Simulation summary

Substitutional Si on the Ga site in ordered In<sub>0.75</sub>Ga<sub>0.25</sub>Bi in P-43m (substituted fraction x = 1/4) was studied in HSE06, where its energy of substitution equals 1.13 eV.
Within LDA, Mn substituting for Sn (site 1 of 2) in SnGe in P-4m2 (1 in 16) is found to have an energy of substitution of 1.80 eV.
Substitutional Fe on the Cr site in Al3 Cr1 in I4/mmm (substituted fraction x = 1/8) was studied in MACE-MPA-0 (machine-learned potential), where its energy of substitution equals -0.16 eV.
Substitutional P on the Se site (site 2 of 2) in Pb6 S1 Se2 Te3 in P3m1 (substituted fraction x = 1/8) was studied in r2SCAN (remark: doubtful), where its energy of substitution equals 1.83 eV.
Within PBEsol, Si substituting for Sn in ZnSnSb2 in I-42d (1 in 8) is found to have an energy of substitution of 0.43 eV.
Within PET-MAD-S 1.6 (machine-learned potential), substitutional As on the Sb site in Sb2 Si1 Zn1 in I-42d (substituted fraction x = 1/32) is found to have an energy of substitution of -0.30 eV.
Within PBEsol, Mn substituting for Si (site 3 of 3) in Mg9Si5 in P63/m (1 in 10) is found to have an energy of substitution of 2.46 eV.
Within LDA, substitutional Al on the Si site (site 9 of 10) in Ge1 Si10 Sn1 in P3m1 (substituted fraction x = 1/40) (remark: doubtful: it includes the strain energy of another functional's geometry) is found to have an energy of substitution of 0.32 eV.
Substitutional Zn on the Bi site in Ba2 Bi1 O6 Ta1 in R-3 (substituted fraction x = 1/4) was studied in r2SCAN (remark: doubtful), where its energy of substitution equals 0.02 eV.
Substitutional Cd on the Au site in Au1 Y3 Zn2 in P-3m1 (substituted fraction x = 1/6) was studied in HSE06, where its energy of substitution equals 1.05 eV.
Substitutional Re on the Fe site in Ba3 Fe2 O9 Ru1 in P-3m1 (substituted fraction x = 1/4) was studied in r2SCAN+rVV10, where its energy of substitution equals -2.25 eV.
Within r2SCAN, substitutional Pd on the Ni site in Ir3 Ni1 in P4/mmm (substituted fraction x = 1/8) is found to have an energy of substitution of 0.57 eV.
Within AM05, substitutional Mo on the Zr site in S1 Zr2 in P6<sub>3</sub>/mmc (substituted fraction x = 1/16) (remark: doubtful: it includes the strain energy of another functional's geometry) is found to have an energy of substitution of 1.96 eV.
Within HSE06, substitutional La on the vanadium site in AlB2-type vanadium diboride (substituted fraction x = 1/8) is found to have an energy of substitution of 6.59 eV.
Substitutional Zn on the Au site in Au1 Na1 Te1 in P6<sub>3</sub>/mmc (substituted fraction x = 1/8) was studied in PET-OMat-S (machine-learned potential), where its energy of substitution equals 0.03 eV.
Substitutional Cl on the C site in Al1 C1 N1 Nb1 in P3m1 (substituted fraction x = 1/9) was studied in r2SCAN, where its energy of substitution equals -0.39 eV.
Within r2SCAN, substitutional Cd on the Si site in FeB-type titanium monosilicide in Pnma (substituted fraction x = 1/16) is found to have an energy of substitution of 2.66 eV.
Substitutional Sr on the Na site in cubic NaO<sub>3</sub>Cl (substituted fraction x = 1/8) was studied in AM05 (remark: doubtful: it includes the strain energy of another functional's geometry), where its energy of substitution equals 0.50 eV.
Within PBEsol, Zn substituting for Ag (site 1 of 2) in BeAg2SiTe4 in I-4 (1 in 16) (remark: doubtful) is found to have an energy of substitution of 0.37 eV.
Within r2SCAN, substitutional Mg on the Sc site in La1 P1 Sc1 in I4/mmm (substituted fraction x = 1/10) is found to have an energy of substitution of 0.20 eV.
Within PBEsol, substitutional Sb on the Te site (site 3 of 4) in Cd3 Hg3 S2 Te4 in Pm (substituted fraction x = 1/8) is found to have an energy of substitution of 1.19 eV.
Substitutional As on the S site (next to 3 Cu and 1 Ge) in copper germanium sulfide (Cu<sub>2</sub>GeS<sub>3</sub>) in Imm2 (substituted fraction x = 1/15) was studied in MACE-MPA-0 (machine-learned potential), where its energy of substitution equals 0.94 eV.
Within PBEsol, substitutional Co on the Rh site (14-fold site) in Al4 Ni1 Rh3 in P4/mmm (substituted fraction x = 1/12) is found to have an energy of substitution of 1.07 eV.
Substitutional Ni on the Pd site in a sheet of Fe1 O6 Pd2 (substituted fraction x = 1/8) was studied in r2SCAN (remark: doubtful: the cells may be in different spin or electronic states, so their differences needn't come from the stated change), where its energy of substitution equals -2.47 eV.